DFT results

Co2Pt2NiAl (space group P4mm) / DFT (LDA) / electronic density of states near the Fermi level (within about 0.2 eV): 1.030 states/eV per atom / spin polarisation of the electronic states near the Fermi level: -43.13 % / maximum local spin moment: 1.825 μ_B
tetragonal SnGe<sub>6</sub>Si (space group I-4), +2% biaxial strain in the (001) plane / SevenNet-0 (machine-learned potential) / strain energy: 3.229 meV atom⁻¹ / avg. in-plane stress (+ = tension): 1.042 GPa
tetragonal TaNb<sub>3</sub> (space group P4/nmm) / vdW-DF3-opt1 / electronic density of states near the Fermi level (within about 0.2 eV): 1.484 states/eV per atom
monoclinic Ba<sub>4</sub>SnSiSe<sub>8</sub> (space group Pm) / DFT (r2SCAN) (remark: doubtful) / direction-averaged hole mass m<sub>h</sub> (harmonic mean): 0.474 mₑ
hexagonal AgCuGa<sub>2</sub>O<sub>4</sub> (space group P-6m2) / PBEsol+U / modulus of rigidity (Hill average): 51.76 GPa / aggregate Young's modulus Y (VRH): 140.0 GPa / elastic stiffness c11: 243.4 GPa / elastic stiffness c12: 88.55 GPa / elastic stiffness c13: 88.14 GPa
hexagonal TiHf<sub>2</sub>B<sub>6</sub> (space group P6/mmm) / DFT (LDA) / electronic density of states near the Fermi level (within about 0.2 eV): 0.097 states/eV per atom
orthorhombic Mn<sub>3</sub>Co (space group Pmmm) / DFT (LDA) / electronic density of states near the Fermi level (within about 0.2 eV): 1.528 states/eV per atom / average electron speed at the Fermi level: 2.535 10⁵ m/s / maximum local spin moment: 0.000 μ_B
orthorhombic ScV<sub>3</sub>O<sub>4</sub>Cl<sub>4</sub> (space group Fmm2) / MS1 / net spin moment: 0.50 Bohr magnetons per atom
tetragonal Ba<sub>2</sub>CuZnO<sub>4</sub> (space group P4/mmm) / DFT (r2SCAN) / mean atomic volume: 17.5 Å³/atom
Bi3SbO2Se4 (space group Cm) / DFT-PBEsol / calculated bandgap: 0.97 eV
orthorhombic MgZnSiO<sub>4</sub> (space group Cmc2<sub>1</sub>) / DFT (r2SCAN) (remark: doubtful: the cell and its end members may not have kept one structure) / excess enthalpy over a mechanical mixture of Cmc21 Mg<sub>2</sub>SiO<sub>4</sub> and Cmc21 Zn<sub>2</sub>SiO<sub>4</sub>: 1.091 meV atom⁻¹
tetragonal MnSi<sub>2</sub> (space group I4/mcm) / OFR2 / ΔE<sub>f</sub>: -0.19 eV per atom
orthorhombic SrZn<sub>2</sub>O<sub>3</sub> (space group Cmmm) / hybrid DFT (HSE06) / m<sub>e</sub>*: 0.35 mₑ
In2Al3As3Sb2 (space group R3m) / DFT (r2SCAN) / ΔE<sub>f</sub>: -0.35 eV per atom
cubic MgZrIrCo (space group F-43m), +3% biaxial strain in the (110) plane / DFT-PBEsol / electronic density of states near the Fermi level (within about 0.2 eV): 0.366 states/eV per atom / average electron speed at the Fermi level: 3.344 10⁵ m/s / strain energy: 22.77 meV atom⁻¹ / avg. in-plane stress (+ = tension): 7.428 GPa
cubic CdSiF<sub>6</sub> (space group Fm-3m) / AM05 / modulus of rigidity (Hill average): 25.69 GPa / aggregate Young's modulus Y (VRH): 69.56 GPa / elastic stiffness c11: 174.8 GPa / elastic stiffness c12: 31.66 GPa / elastic stiffness c44: 10.75 GPa
AlB2N3 (space group Cm), -2% uniaxial strain along [100] / rev-vdW-DF2 (remark: without LO-TO splitting) / highest optical phonon frequency at Γ: 1292 cm-1
rhombohedral Ba<sub>3</sub>La<sub>4</sub>S<sub>9</sub> (space group R3) / DFT (r2SCAN) (remark: without LO-TO splitting) / highest optical phonon frequency at Γ: 335 cm-1
La2YNi2 (space group Cmmm) / r2SCAN+rVV10 / electronic density of states near the Fermi level (within about 0.2 eV): 0.733 states/eV per atom
ordered Cd$_{0.25}$Zn$_{0.75}$Se$_{0.25}$Te$_{0.25}$S$_{0.5}$ (space group Amm2, #38) / PET-MAD-S 1.6 (machine-learned potential) / bulk modulus: 59 GPa
monoclinic CdAt<sub>3</sub> (space group C2) / TM / ΔE<sub>f</sub>: -0.51 eV per atom
trigonal HgSnSeTe (space group P3m1) / MS-PBEl / electronic density of states near the Fermi level (within about 0.4 eV): 0.226 states/eV per atom
cubic Kr (space group Pm-3n) / CHGNet 0.3.0+D3(BJ) (machine-learned potential) / lowest optical phonon frequency at Γ (imaginary shown as negative): -31.52 cm-1
monoclinic Cd<sub>3</sub>Ga<sub>3</sub>Bi<sub>3</sub>SeS<sub>2</sub> (space group Cm) / hybrid DFT (HSE06) / electronic density of states near the Fermi level (within about 0.4 eV): 0.037 states/eV per atom